r²SCAN+rVV10 predicts that La4Bi2Sb [I-42d] has a mean Bader atomic volume of lanthanum of 26.4 Å3, a mean Bader atomic volume of bismuth of 43.7 Å3 and a mean Bader atomic volume of antimony of 42.3 Å3.